Y2OBr2 (space group C2/m), sheet, 1 layer
functional: rVV10
ΔE_f: -2.43 eV per atom

CsNa₂Li₃Bi₂ (space group P3m1, no. 156)
functional: PET-MAD-S 1.6+D3(BJ) (machine-learned potential)
ΔE_f: -0.52 eV per atom